DFT results

low-density amorphous InGaZnO4 (5.24 g/cm³), O atom (neighbours Zn at 1.97 Å (which has 4 O), Zn at 1.98 Å (4 O), In at 2.15 Å (5 O), In at 2.22 Å (6 O); 2.53 Å from the defect) at an O vacancy (charge +1; the missing O was bonded to 2 In and 1 Zn; nearest metals In at 2.0 Å, In at 2.0 Å, Zn at 2.2 Å, Zn at 3.1 Å and Ga at 3.1 Å) by LAK on r2SCAN geometries (remark: not checked against measurements; a learned potential made the glass; this form is never the stable one in HSE06) → isotropic hyperfine interaction constant of the ¹⁷O nucleus -66.5 MHz, oxygen-17 principal hyperfine parameter A of smallest magnitude -55.6 MHz, intermediate-magnitude principal value of the ¹⁷O hyperfine tensor -55.9 MHz, principal ¹⁷O hyperfine coupling constant of largest magnitude -88.0 MHz